First-principles data

GGA-PBE predicts that Ge substituting for Si in TiSi [Cmmm] (12.5% Ge) has a lattice constant a of 3.654 Å, a lattice constant b of 4.247 Å, a lattice constant c of 3.815 Å, a mean distance from the doped site to its 12 nearest neighbours of 2.790 Å and a change in volume per atom of 1.379 %.
GGA-PBE predicts that Ga_Si (site 5 of 5) in ordered Sn0.0625Ge0.0625Si0.875 [P-42m, No. 111] (substituted fraction x = 1/28) has a calculated widest gap near the Fermi level of 0.232 eV and a calculated gap between filled and empty levels of 0.000 eV.
rVV10 gives a freestanding sheet of VMoO5 [P4/n, No. 85] (1L nanosheet) an ionization energy of 5.91 eV.
PET-OMat-S+D3(BJ) (machine-learned potential) predicts that a freestanding sheet of Tl2O [R-3m, No. 166] (3L) has a cleavage energy of 0.40 J/m2.
rVV10 predicts that a freestanding sheet of HfZrS3Te [Cm, No. 8] (3L) (remark: doubtful) has a work function of 5.14 eV.
r2SCAN meta-GGA gives Sn substituting for Nb in NbVO5 [Cm] (1 in 4) a calculated gap between filled and empty levels of 0.000 eV.
PBE+D3(BJ) gives As_Se in 1T-SnSe2 [P-3m1, No. 164] (substituted fraction x = 1/18) (remark: doubtful) a substitution energy of 1.46 eV.
PBE0@PBE gives a neutral Pd interstitial in Sr2PdO3 [Immm] (30-atom cell) a calculated widest gap near the Fermi level of 1.782 eV and a calculated gap between filled and empty levels of 1.782 eV.